Simulation summary

PBEsol+DMFT predicts that the (010) face of V3B4 (#71) (4.5 Å thick) has a largest lasting magnetic moment of any d shell in the paramagnetic regime of 0.613 μ_B, a max. instantaneous d moment of 1.996 μ_B and an effective mass enhancement of 1.447.

r2SCAN+rVV10 predicts that the (110) face of ZnRhZrMg (#216) (9.1 Å thick) has an electronic density of states near the Fermi level (within about 0.2 eV) of 0.706 states/eV per atom.

HSE06 gives neutral antisite Lu on the Na sublattice (site 1 of 2) in LuNa3Cl6 (#148) (30-atom cell, μi = μi(pure element)) (remark: doubtful: it includes the strain energy of another functional's geometry) a defect formation enthalpy ΔHf of 4.0 eV.

HISS+SOC gives the (100) face of IrGe (#62) (11.1 Å thick) a vacuum work function of 4.9 eV.

HSE06+D3(BJ) gives neutral interstitial Te in Mo4SSe6Te (#156) (48-atom cell, μi = μi(pure element)) (remark: doubtful: it includes the strain energy of another functional's geometry) a defect formation enthalpy ΔHf of 2.0 eV.

r2SCAN gives TiZr2Sc6Mg6 (#69) a formation energy per atom of 0.0 eV per atom.

optB86b-vdW predicts that a substitutional Sn impurity at the Sb site (site 4 of 6) in a sheet of Sb2SSeTe (substituted fraction x = 1/18) (remark: doubtful: the cells may differ in a second way, such as a distortion that only some of them made, so their differences needn't come from the stated change) has a vacuum work function of 5.3 eV.

HSE06 predicts that the (100) face of PdBaGe3 (#107) (9.1 Å thick) (remark: doubtful) has an electronic density of states near the Fermi level (within about 0.2 eV) of 0.318 states/eV per atom.

SevenNet-l3i5 (machine-learned potential) gives magnesium peroxide (#205) a formation energy per atom of -1.7 eV per atom. Experimentally, MgO2 (Pa-3) has a formation enthalpy of -148.9 kcal/mol (298 K).

SevenNet-0 (machine-learned potential) predicts that CoV2BaO8 (#147) (remark: doubtful: it relaxed to a cell whose proportions differ from the given one's by over 8%) has a C44 of 21.88 GPa, a Poisson's ratio from the Hill-averaged bulk and shear moduli of 0.219, an aggregate compressional wave velocity VP of 3.588 km s⁻¹, a transverse elastic wave velocity in the polycrystal of 2.151 km s⁻¹ and a Debye temperature (elastic) of 290.8 K.

PBEsol gives the (110) face of AgMg3Sr4 (#123) (14.3 Å thick) a surface formation energy of 0.6 J/m².

HSEsol predicts that the (100) face of ZnLiKTe2 (#119) (17.3 Å thick) has a computed bandgap energy of 2.0 eV.

HSE06 gives ZnNiIrBa (#160) a computed bandgap energy of 0.0 eV.

r2SCAN predicts that the (11-20) face of Hg2NaRbBr6 (#148) (3.6 Å thick) (remark: doubtful: the cells may differ in a second way, such as a distortion that only some of them made, so their differences needn't come from the stated change) has an IP of 6.7 eV.

PBEsol+DMFT gives MoWGe4 (#65) a largest lasting magnetic moment of any d shell in the paramagnetic regime of 0.000 μ_B, a max. instantaneous d moment of 1.708 μ_B and an effective mass enhancement of 1.039.

PBEsol predicts that Ni2PtFe (#123) has a cell parameter a of 3.637 Å and a lattice constant c of 3.618 Å.

r2SCAN predicts that Ba4Mg5La (P4/mmm) (remark: doubtful) has an electronic density of states near the Fermi level (within about 0.2 eV) of 0.965 states/eV per atom.

PBEsol gives the (11-20) face of HgMgTe2 (#156) (6.9 Å thick) a surface formation energy of 0.3 J/m².

LDA gives the (100) surface of CsRbBi2S4 (C2) (19.6 Å film) an IP of 5.0 eV.

HSE06 gives the (0001) surface of VPt3 (P63/mmc) (6.7 Å film) a computed bandgap energy of 0.0 eV.

PBEsol predicts that the (10-10) surface of LiYbCu2P2 (P-3m1) (10.2 Å film) has an electronic density of states near the Fermi level (within about 0.2 eV) of 1.043 states/eV per atom.

HSE06 gives the (110) face of MgCa2Ba (#99) (11.6 Å thick) (remark: doubtful) an electronic density of states near the Fermi level (within about 0.2 eV) of 1.098 states/eV per atom.

PET-MAD-S 1.6 (machine-learned potential) predicts that a neutral Pt-on-Zn antisite in Mg5Pt4Zn4 (P-1) (26-atom cell, from the pure elements) has a defect formation enthalpy ΔHf of -0.3 eV.

HSE06 predicts that the (101) face of Zn4PtY5 (#123) (3.5 Å thick) has a computed bandgap energy of 0.0 eV.

r2SCAN gives BiIn2Ba3Sb3 (#8) an average distance d_avg from Bi to the 3 nearest atoms of 3.260 Å and an average distance d_avg from Sb to the 3 nearest atoms of 3.061 Å.

r2SCAN+D3(BJ) predicts that a 2D slab of PtHfS3Se (#6) (number of layers: 1) (remark: doubtful) has an E_vac − E_CBM of 5.3 eV.

HSE06 predicts that a substitutional Bi impurity at the Te site (next to 2 Pb and 4 Sn) in SnPbSTe (#1) (substituted fraction x = 1/8) (remark: doubtful: the cells may differ in a second way, such as a distortion that only some of them made, so their differences needn't come from the stated change) has a substitution energy E_sub of 1.5 eV.

HISS gives a neutral Pt-site vacancy (5-fold site) in Al4PdPt3Ca2 (#115) (calculated in a cell of 30 atoms) an electronic density of states near the Fermi level (within about 0.4 eV) of 0.369 states/eV per atom.

HSE12 gives a substitutional Mo impurity at the Sn site in SnIr (#164) (substituted fraction x = 1/18) an electronic density of states near the Fermi level (within about 0.4 eV) of 0.304 states/eV per atom.

HSE06 gives AuNaC2 (#123) a computed bandgap energy of 2.0 eV.

HSE06 gives Ta substituting for Ti in Ti8Co2PdSb4 (C2) (1 in 16) (remark: doubtful: it includes the strain energy of another functional's geometry) a substitution energy E_sub of 0.5 eV.

PBEsol gives a substitutional Ag impurity at the Zn site in GaZnRu2Sc4 (#166) (substituted fraction x = 1/4) a substitution energy E_sub of 0.2 eV.